[PBE0-D3(BJ)] gaseous Co(OAc)2: d(Co-O), centre to ligand = 2.007 Å, intrinsic atomic orbital charge on the central Co = 1.32 e, QTAIM atomic charge q(Co) at the central atom = 1.36 e
[ωB97X-D3(BJ)] gaseous Co(OH)⁺, quartet, cation of: hydroxocobalt: internuclear separation R(Co–O) = 1.712 Å
[ωB97X-D3(BJ)] gas-phase protolysis CoCp(CO)2 + CH3OH → Co(CH3O)(CO)2 + CpH: r_Co–O (new bond in product 1) = 1.79 Å, MBO(Co–O) for the new bond in the first product = 0.81, q_Hirshfeld(Co) in product 1 = 0.22 e, H-C distance (new bond, second product) = 1.11 Å, Mayer bond order between the newly bonded H and C atoms in the second product = 0.92
[ωB97X-D3(BJ)] ligand-exchange reaction Co(acac)2(g) + AlH₃(g) → CoH(acac)(g) + AlH₂(acac)(g), acac: acetylacetonate: length of the first reactant's cobalt–oxygen bond undergoing reaction = 1.95 Å, Mayer bond order in reactant 1 of the Co–O bond involved in the reaction = 0.97, atomic charge of Co in the first reactant from Hirshfeld population analysis = 0.43 e, R_Al–H (reacting bond in reactant 2) = 1.59 Å, Mayer bond order of the reacting Al-H bond in the second reactant = 0.95, aluminum partial charge in reactant 2 (Hirshfeld scheme) = 0.49 e
[ωB97X-D3(BJ)] gaseous CoOI2⁻, quintet, anion of: diiodooxocobalt: internuclear separation R(Co–O) = 1.640 Å, Co–I distance (center to ligand) = 2.551 Å, angle between two Co–I bonds = 119 degrees, I–Co–O angle = 121 degrees